Calculated properties

1. YB$_2$C$_2$ (101) [#140], 6.4 Å thick film: DFT (PBEsol) surface formation energy 1.92 J m-2